Calculated properties

Task: estimate the rev-vdW-DF2 result for orthorhombic Bi4O4TeSe (space group Cmmm, No. 65) (remark: doubtful: it includes the strain energy of another functional's geometry).
Answer: ΔE_mix vs. I4/mmm Bi2O2Se and I4/mmm Bi2O2Te 8.137 meV per atom